DFT results

- an extra Na atom in amorphous SiO2 of low density, charge +1, mean over cells' lowest sites: DFT (r2SCAN) (remark: the glass is a bond-switching model) net atomic charge of Na from Bader analysis 0.93 e, N↑ − N↓ 0 Bohr magnetons